## non-crystalline Ge13As42Te25Se20 (at.%)
r²SCAN+rVV10 results
remark: a learned potential made the glass; this method failed its lab check; its conductivities tend to be low
thermal conductivity at 300 K from Allen-Feldman theory: 0.144 W/mK
coefficient of thermal diffusivity at 300 K: 0.109 mm²/s

## amorphous Ti64Si36 oxide
r²SCAN+rVV10 results
remark: a learned potential made the glass; this method failed its lab check; its conductivities tend to be low
thermal conductivity at 300 K from Allen-Feldman theory: 1.00 W/mK
coefficient of thermal diffusivity at 300 K: 0.449 mm²/s

## amorphous Zn55Sn30Ga15 oxide
r²SCAN+rVV10 results
remark: a learned potential made the glass; this method failed its lab check; its conductivities tend to be low
thermal conductivity at 300 K from Allen-Feldman theory: 0.789 W/mK
coefficient of thermal diffusivity at 300 K: 0.301 mm²/s

## non-crystalline Si0.64Ca0.36O1.02N0.42
r²SCAN+rVV10 results
remark: a learned potential made the glass; this method failed its lab check; its conductivities tend to be low
thermal conductivity at 300 K from Allen-Feldman theory: 0.882 W/mK
coefficient of thermal diffusivity at 300 K: 0.439 mm²/s

## amorphous Si56Ge24Mg20 oxide
r²SCAN+rVV10 results
remark: a learned potential made the glass; this method failed its lab check; its conductivities tend to be low
thermal conductivity at 300 K from Allen-Feldman theory: 0.818 W/mK
coefficient of thermal diffusivity at 300 K: 0.424 mm²/s

## non-crystalline Ge16Si13As29Te42 (at.%)
r²SCAN+rVV10 results
remark: a learned potential made the glass; this method failed its lab check; its conductivities tend to be low
thermal conductivity at 300 K from Allen-Feldman theory: 0.130 W/mK
coefficient of thermal diffusivity at 300 K: 0.104 mm²/s

## non-crystalline B45C5H10N40 (mass density 2.497 g cm⁻³)
r²SCAN+rVV10 results
remark: a learned potential made the glass; this method failed its lab check; its conductivities tend to be low
thermal conductivity at 300 K from Allen-Feldman theory: 1.64 W/mK
coefficient of thermal diffusivity at 300 K: 0.749 mm²/s

## non-crystalline La0.47Al0.28Hf0.25O0.75N0.59
r²SCAN+rVV10 results
remark: a learned potential made the glass; this method failed its lab check; its conductivities tend to be low
thermal conductivity at 300 K from Allen-Feldman theory: 0.708 W/mK
coefficient of thermal diffusivity at 300 K: 0.333 mm²/s

## non-crystalline In2O3-ZnO (molar ratio 49.3:50.7)
r²SCAN+rVV10 results
remark: a learned potential made the glass; this method failed its lab check; its conductivities tend to be low
thermal conductivity at 300 K from Allen-Feldman theory: 0.765 W/mK
coefficient of thermal diffusivity at 300 K: 0.303 mm²/s

## non-crystalline Si0.72Ba0.19Mg0.09O0.54N0.78
r²SCAN+rVV10 results
remark: a learned potential made the glass; this method failed its lab check; its conductivities tend to be low
thermal conductivity at 300 K from Allen-Feldman theory: 0.772 W/mK
coefficient of thermal diffusivity at 300 K: 0.418 mm²/s

## non-crystalline B11H8N21Si60 (mass density 2.279 g cm⁻³)
r²SCAN+rVV10 results
remark: a learned potential made the glass; the alloy has partly unmixed; this method failed its lab check; its conductivities tend to be low
thermal conductivity at 300 K from Allen-Feldman theory: 0.701 W/mK
coefficient of thermal diffusivity at 300 K: 0.398 mm²/s

## non-crystalline SiO2–ZnO (70 mol% SiO2, 30 mol% ZnO)
r²SCAN+rVV10 results
remark: a learned potential made the glass; this method failed its lab check; its conductivities tend to be low
thermal conductivity at 300 K from Allen-Feldman theory: 0.713 W/mK
coefficient of thermal diffusivity at 300 K: 0.383 mm²/s

## non-crystalline Sb40Se28S32 (at.%)
r²SCAN+rVV10 results
remark: a learned potential made the glass; this method failed its lab check; its conductivities tend to be low
thermal conductivity at 300 K from Allen-Feldman theory: 0.181 W/mK
coefficient of thermal diffusivity at 300 K: 0.134 mm²/s

## amorphous As31Se58Te11
r²SCAN+rVV10 results
remark: a learned potential made the glass; this method failed its lab check; its conductivities tend to be low
thermal conductivity at 300 K from Allen-Feldman theory: 0.144 W/mK
coefficient of thermal diffusivity at 300 K: 0.110 mm²/s

## non-crystalline Ge41Sb7Se28S24 (at.%)
r²SCAN+rVV10 results
remark: a learned potential made the glass; this method failed its lab check; its conductivities tend to be low
thermal conductivity at 300 K from Allen-Feldman theory: 0.200 W/mK
coefficient of thermal diffusivity at 300 K: 0.136 mm²/s

## amorphous Ge35Sb32Te33
r²SCAN+rVV10 results
remark: a learned potential made the glass; this method failed its lab check; its conductivities tend to be low
thermal conductivity at 300 K from Allen-Feldman theory: 0.165 W/mK
coefficient of thermal diffusivity at 300 K: 0.127 mm²/s